Computed values

Compound; System; Method; Remark; In 3d core-level shift relative to the same atom in the defect-free structure [eV]
a-HfO₂/a-InGaZn₄O₇ stack; "In atom (bonded to 4 O at 2.15 to 2.28 Å; 1.9 Å from the defect's centre; 4.1 Å into the amorphous InGaZn4O7 from the interface) at an O vacancy (charge 0; 5.5 Å into the amorphous InGaZn4O7 from the interface) in a stack"; HSE06 ΔSCF; "atoms' shifts narrowly missed their lab check; one small model of the interface"; -0.13